Computed values

formula	case	theory	remark	result
gas-phase protonolysis V(N(CH3)2)4 + N2H4 → V(N(CH3)2)3(NH2NH) + HN(CH3)2	-	r2SCAN-D4//ωB97X-D3(BJ)	the same calculation in ωB97M-V missed its lab check on transition metals' reaction enthalpies	298 K reaction enthalpy 0.7 kJ mol⁻¹
gas-phase reaction MoOF4 + SiH(NH2)3 → MoH(OSi(NH2)3)F4	second reactant: a molecular model of a hydride on nitride; surface modeled: silicon nitride	ωB97M-V//ωB97X-D3(BJ)	not checked against measurements; the new group bends back onto the metal, which a surface may not allow	298 K reaction enthalpy -42.1 kJ mol⁻¹; reaction free energy ΔG at 100 °C and 1 bar 29.5 kJ mol⁻¹; reaction free energy ΔG at 200 °C and 1 bar 49.0 kJ mol⁻¹; reaction free energy ΔG at 300 °C and 1 bar 68.3 kJ mol⁻¹; reaction free energy ΔG at 400 °C and 1 bar 87.4 kJ mol⁻¹
gas-phase proton-transfer reaction Rh(OH)2Cl + H2O → Rh(OH)3 + HCl	-	r2SCAN-D4//ωB97X-D3(BJ)	the same calculation in ωB97M-V missed its lab check on transition metals' reaction enthalpies	298 K reaction enthalpy 44.0 kJ mol⁻¹
gas-phase proton-transfer reaction MoF5 + H2O2 → Mo(OOH)F4 + HF	-	ωB97M-V//ωB97X-D3(BJ)	this method missed its lab check on transition metals' reaction enthalpies	298 K reaction enthalpy -13.0 kJ mol⁻¹; reaction free energy ΔG at 100 °C and 1 bar -1.8 kJ mol⁻¹; reaction free energy ΔG at 200 °C and 1 bar 0.6 kJ mol⁻¹; reaction free energy ΔG at 300 °C and 1 bar 2.8 kJ mol⁻¹; reaction free energy ΔG at 400 °C and 1 bar 4.8 kJ mol⁻¹